At the r2SCAN on r2SCAN+rVV10 geometries level, an S atom (in FS; bonded to F, and to 4 Ta of the surface) of reacted SF6 (split into FS (on Ta) and 5 × F (on Ta)) on bare Ta(110) surface (adsorbed at a surface density of 0.81 × 10¹⁴ per cm²) (remark: other products may be lower) shows a ground-state Bader charge of S of -0.52 e, an atoms-in-molecules (AIM) charge on S with the core vacancy present and its charge counted of -0.51 e and a screening electrons gained by the adsorbate with the core hole (Bader count, which overstates charge transfer) of 0.92.